With B1WC, we obtain for Cu2HgBrCl2I in No. 1 (remark: doubtful: it includes the strain energy of another functional's geometry) an energy of mixing from Cu2HgBr3I and Cu2HgCl3I in the P1 structure of 0.402 meV/atom.